Simulation summary

Formula; Space group; System; Method; Remark; Result
FePd₃ (11-20); R-3m; 4.1 Å thick; PBEsol+DMFT; -; "largest persistent d-electron local moment in the paramagnet 3.023 μ_B; largest equal-time local magnetic moment of any d shell 3.116 μ_B"
NbNi₅; F-43m; Mo_Nb, 1 in every 4 substituted; HISS; -; DOS near EF (about ±0.4 eV) 0.441 states/eV per atom
Ca3Cu2Ga9; C2/m; neutral Ga vacancy (6-fold site), 28-atom cell, from the pure elements; AM05; doubtful: it includes the strain energy of another functional's geometry; energy of formation 1.30 eV
YScO4; Cm; (010) surface, 5.3 Å film; vdW-DF3-opt1; -; ionization energy 4.18 eV